Computed values

According to r2SCAN+rVV10, a capacitor stack at 0 V (film: wurtzite Al0.67Sc0.33N (0001), both electrodes: Ti (0001)) (8 cation planes thick, ordered alloy with zigzag chains of the rarer cation, hcp Ti strained to fit the film, single domain, at the interface that the polarization points toward) (remark: not checked against measurements; an electrode reconstructed; an interface reacted) has a number of contacts per unit area between film Sc and electrode Ti atoms of 25.3 per nm², a shortest contact distance between film Sc and electrode Ti atoms of 2.94 angstrom and a mean contact distance d(Sc_film–Ti_electrode) of 3.23 angstrom.